Computed values

scalar-relativistic LDA predicts that an isolated pair of neutral H and Ru atoms (lowest electronic state found, classical scattering by the repulsive part of the potential, by centre-of-mass energy) (remark: not checked against measurements) has a diffusion cross section at 100 eV of 1.04 Å², a diffusion cross section at 300 eV of 0.510 Å², a diffusion cross section at 1000 eV of 0.179 Å² and a diffusion cross section at 3000 eV of 0.0566 Å². scalar-relativistic r2SCAN predicts that the H–Rh pair (neutral atoms, isolated) (lowest electronic state found, classical scattering by the repulsive part of the potential, by centre-of-mass energy) (remark: not checked against measurements) has a diffusion cross section at 100 eV of 1.03 Å², a diffusion cross section at 300 eV of 0.511 Å², a diffusion cross section at 1000 eV of 0.182 Å² and a diffusion cross section at 3000 eV of 0.0577 Å².